Simulation summary

DFT (r2SCAN) gives LaMg9Rh2 in I4_1/amd a Vzz(La) of -2.64 ×10²¹ V/m², an EFG asymmetry (La) of 0.00, an unsigned quadrupole coupling constant (QCC) of La of 13.2 MHz, a maximum lanthanum nuclear quadrupole resonance (NQR) frequency of 2.82 MHz, a Vzz(Rh) of -3.97 ×10²¹ V/m² and an EFG asymmetry (Rh) of 0.44.
DFT (r2SCAN) gives Y3PdIn3Si2 in P-62m a Vzz(Y) of -1.17 ×10²¹ V/m², an EFG asymmetry (Y) of 0.25, a Vzz(Pd) of -0.05 ×10²¹ V/m², an EFG asymmetry (Pd) of 0.00, an unsigned quadrupole coupling constant (QCC) of Pd of 0.821 MHz and a maximum palladium nuclear quadrupole resonance (NQR) frequency of 0.246 MHz.